DFT results

When In4AlSb5 in R3m is calculated with MACE-MPA-0 (machine-learned potential), the shear modulus (Hill average) is 17.90 GPa, the Young's modulus (Hill average) is 46.98 GPa, the elastic constant C11 is 71.01 GPa, the elastic constant C12 is 29.42 GPa, the elastic constant C13 is 24.03 GPa and the elastic constant C33 is 78.38 GPa. We ran DFT-PBEsol on GaNiPt₂ in P4/mmm, #123 (under +2.25% shear between [001] and [100]) and found that its magnetic moment is 0.12 μB per atom. We ran SevenNet-l3i5 (machine-learned potential) on Ba2RuAlO6 in Fm-3m (+1.5% shear strain between [110] and [001]) (remark: not the ground state; without LO-TO splitting) and found that its highest zone-center phonon is 681 cm⁻¹. We ran r²SCAN+SOC on Mo₃WS₆Te₂ in P3m1, #156 (ε_biax = +1.2% in the (0001) plane) and found that its calculated smallest direct gap is 1.059 eV. We ran DFT-PBEsol on Zn₂Li₂Na₂SeS₃ in Cm, #8 and found that its bulk modulus is 41 GPa. When Mo₅Nb₂W in I4/mmm, #139 is calculated with DFT-r2SCAN, the resistivity from phonons at 300 K (in the basal plane) is 4.730 μΩ cm, the resistivity from phonons at 300 K (along c) is 4.903 μΩ cm, the electron-phonon coupling constant λ is 0.258 and the electrons' mean free path at 300 K is 18.80 nm. We ran DFT-PBEsol on Bi₂SnIn₂ in C2/m, #12 (ε_biax = -1% in the (100) plane) (remark: without LO-TO splitting) and found that its highest zone-center phonon is 113 cm⁻¹. When Al₃GaN₃Sb in P3m1, #156 is calculated with HISS+SOC, the calculated band gap is 0.00 eV. We ran WC on Ta3MoN2 in P3m1 (remark: doubtful: it includes the strain energy of another functional's geometry) and found that its formation energy is -0.75 eV per atom. We ran r²SCAN+SOC on AgPt₂Pd₂La in Imm2, #44 and found that its volume is 18.4 Å³ per atom. We ran DFT-PBEsol on RbCs₂AsF₆ in Fm3̄m, #225 and found that its volume is 20.7 Å³ per atom. When AgCs₅O₂Te in P4/mmm, #123 is calculated with GAM, the shear modulus (Hill average) is 5.96 GPa, the Young's modulus (Hill average) is 15.84 GPa, the elastic constant C11 is 26.04 GPa, the elastic constant C12 is 7.85 GPa and the elastic constant C13 is 11.78 GPa. We ran DFT-PBEsol on NaAsS₂ in C2/c, #15 and found that its bulk modulus is 26 GPa. When Zn₃HgS₂Te₂ in P3m1, #156 is calculated with DFT-HSE06 (remark: doubtful: the gap is so narrow that the bands may be inverted), the electron effective mass is 0.10 electron masses. We ran DFT-HSE06 on Ta10NiPt in C2/m and found that its volume is 17.1 Å³ per atom. We ran MS0 on Sn₂Pd in Fm3̄m, #225 (uniaxial strain ∥ [001]: +3%) and found that its calculated band gap is 0.00 eV. When unstrained Sn2Pd (phase not stated) is measured, the band gap is 0 eV (a metal, no gap).